Simulation summary

According to a learned potential, at 300 K with vibrations, on a structure that the potential relaxed and DFT didn't, CSbZr2 [No. 194] has a V(300 K) from an ML potential including phonons of 17.75 Å³ per atom.